Simulation summary

fluorinated m-HfO<sub>2</sub>(-111) at a coverage of 18.3 F atoms nm⁻², surface Hf atom (bonded to 3 O and 4 F, and to F of the adsorbate; 2.1 Å below the adsorbate-free surface's top heavy atom) beside intact adsorbed BF3, areal coverage of 0.76 per square nanometer by r2SCAN on r2SCAN+rVV10 geometries (remark: the surface is metastable, as it has a lower form; a bond of the surface opens) => ground-state q<sub>Bader</sub>(Hf) 2.74 e, Bader charge of Hf with the core hole (hole charge included) 2.94 e